Calculated properties

Sr2CuF6 in Cmce, no. 64, uniaxial strain ε = +1% along [100] by PET-OMat-S (machine-learned potential) => strain-induced change in total energy 0.442 meV per atom, σ_uniaxial (tensile > 0) 0.913 GPa
Ba3Al2O6 in I4/mmm, no. 139 by r²SCANh => absorption edge at α = 10 μm⁻¹ 5.190 eV, reflectivity R(λ = 589 nm) 10.14 %, refractive index at 589 nm 1.935, extinction coefficient at 589 nm 0.000, refractive index at 193 nm 2.199, extinction coefficient at 193 nm 0.293; vs expt.: Ba3Al2O6 (Pa-3): refractive index = 1.735 (at 589 nm)
Li6PO5I in F-43m, no. 216, biaxially strained by +2% in the (001) plane by HSE06 => theoretical VBM–CBM gap 6.7 eV
RuCo4Al5 in Cmmm, no. 65, biaxially strained by -1.6% in the (001) plane by LDA => mean density of states in a window of roughly ±0.2 eV centred on E_F 0.336 states/eV per atom
ordered NiAl0.5In0.5 in Pmma, no. 51, +2.4% shear, axes [010] and [100] by HSE06 => theoretical VBM–CBM gap 0.0 eV
Cu6ZnO8 in Fm-3m, no. 225, uniaxial strain ε = -0.5% along [111] by PBEsol+DMFT => maximum long-time d-shell magnetic moment in the paramagnetic phase 0.387 μB, instantaneous d-shell moment (maximum over sites) 0.882 μB, quasiparticle mass renormalization 2.894
KAgO2 in Pmmm by TPSS => average electron effective mass 0.78 m_e
Sr2TaNO3 in Immm, no. 71, external pressure of 2 GPa by r2SCAN => theoretical minimum direct energy gap 1.050 eV